Simulation summary

rearranged form of bare monoclinic HfO2(001), then modified (O replaced by 2 Br: 2.8 per nm²), recoil ejection of HfBr from the surface, kick along the outward normal to the group HfBr as a whole, which has 3 Hf-O and 1 Hf-Br bonds to the surface and whose Hf lies 2.47 Å below the highest atom, 1.06 nm² cell at 0 K, one trajectory after a recoil of 15.04 eV, the departing fragment being the kicked atoms with any ligands that hung on them, less any that have broken away by r2SCAN molecular dynamics (remark: may be off, as the trajectory didn't conserve energy well) → inward force on the departing fragment at 16.01 fs 5.49 eV/Å, inward force on the departing fragment at 32.74 fs 6.94 eV/Å, inward force on the departing fragment at 53.48 fs 5.14 eV/Å, inward force on the departing fragment at 76.13 fs 4.54 eV/Å, inward force on the departing fragment at 106.55 fs 2.82 eV/Å, inward force on the departing fragment at 145.48 fs 0.26 eV/Å